## triclinic MgNb<sub>4</sub>VO<sub>12</sub> (P1)
r2SCAN+U results
V/N: 12.1 Å³/atom

## hexagonal Ti<sub>2</sub>GeN (P6<sub>3</sub>/mmc)
anisotropic Eliashberg theory in r2SCAN results
T<sub>c</sub> (anisotropic Eliashberg, r2SCAN, any SOC correction included): 1.8 K

## orthorhombic SrV<sub>2</sub>O<sub>5</sub> (Pmmn)
r²SCAN results
maximum magnetic moment on an individual atom: 0.69 μB
volume magnetization μ<sub>0M</sub>: 0.00 T
min(E<sub>non</sub>-FM) − E<sub>FM</sub>: -21 meV per magnetic atom

## tetragonal Sr<sub>2</sub>RuNbO<sub>6</sub> (I4/m)
r²SCAN results
magnetic moment per atom: 0.10 μB/atom

## GdCo2In (Pmma), j: 1.2, double counting: fixed, bands: r2scan, kelvin: 600
r2SCAN+DMFT at 600 K with J = 1.2 eV and a fixed double counting results
sensitivity of the electrical resistivity to a factor-of-ten decrease in the assumed scattering rate: 27 %
paramagnetic DMFT electronic thermal conductivity at 600 K: 15.0 W/m-K

## hexagonal Ti<sub>3</sub>C<sub>2</sub>As (P6<sub>3</sub>/mmc)
isotropic Eliashberg theory in r2SCAN results
r2SCAN superconducting transition temperature from isotropic Eliashberg theory including any spin-orbit correction: 13.8 K

## Ti3SnO8 (P2)
r²SCAN results
shear modulus of elasticity: 92 GPa
elastic modulus: 242 GPa

## tetragonal Pb<sub>2</sub>ZrTiO<sub>6</sub> (I4mm), (001) slab
r²SCAN results
remark: may be polar
specific surface energy: 1.49 J/m^2

## orthorhombic CuPtO<sub>2</sub> (Pmna)
r²SCAN results
ΔH<sub>f</sub>: -0.67 eV/atom

## Ti4TaN5 (I4/m)
r²SCAN results
shear modulus of elasticity: 195 GPa
elastic modulus: 482 GPa

## monoclinic BeGa<sub>2</sub>O<sub>4</sub> (P2<sub>1</sub>/m)
r²SCAN results
ΔH<sub>f</sub>: -2.29 eV/atom

## orthorhombic LiFeSiO<sub>4</sub> (Pna2<sub>1</sub>)
r²SCAN results
reflectivity at 58.4 nm (TDDFT): 3.65 %
reflectivity at 30.4 nm (TDDFT): 0.32 %
TD-DFT optical penetration depth δ<sub>p</sub> at λ = 58.4 nm: 13.5 nm
TD-DFT optical penetration depth δ<sub>p</sub> at λ = 30.4 nm: 28.8 nm

## hexagonal Ba<sub>2</sub>PdSn<sub>3</sub> (P6/mmm)
r²SCAN results
V/N: 32.9 Å³/atom

## orthorhombic Y<sub>3</sub>AlO<sub>6</sub> (Cmc2<sub>1</sub>)
Boltzmann equation in r2SCAN results
fractional contribution of intermode tunnelling to κ<sub>ph</sub> at T = 300 K from the phonon Boltzmann equation in r2SCAN: 8.48 %
mean relative phonon linewidth at 300 K (r2SCAN): 1.8 %

## orthorhombic Cu<sub>2</sub>CdSnTe<sub>2</sub>Se<sub>2</sub> (Fmm2)
r2SCAN+rVV10 results
shear modulus of elasticity: 21 GPa
elastic modulus: 55 GPa

## cubic NaPd<sub>6</sub>PuO<sub>8</sub> (Pm-3)
r²SCAN results
shear modulus of elasticity: 42 GPa
elastic modulus: 117 GPa